Ac3Al2RhO9 in P-3m1 by r2SCAN meta-GGA → volume per atom 12 Å³ per atom
FeSeO4 (iron(II) selenate) in Cmcm by r²SCAN+U → electron density-of-states effective mass 0.50 m0, 300 K effective density of conduction-band states NC 8.8e+18 cm^-3, splitting between the lowest CB and the next like-spin CB 1.26 eV, hole effective mass mh* 11 m0, hole DOS mass mdh 20 m0, Nv at room temperature 2.2e+21 cm^-3
TaRu2Pt in P4/mmm by r2SCAN meta-GGA → density of states at the Fermi energy including spin-orbit interaction 0.71 per eV per atom, spin-orbit-corrected cohesive energy E_coh 6.72 eV atom⁻¹
TaTe3 in P21/m by HSE06 hybrid DFT → computed energy gap 0.0 eV